Calculated properties

When tetragonal PbNi2Pt (I-4m2) (in the PtNi2Ga lattice) is calculated with r2SCAN, the mean nearest-neighbour distance is 2.585 Å and the average of the 12 shortest interatomic distances from the Pb site is 2.608 Å.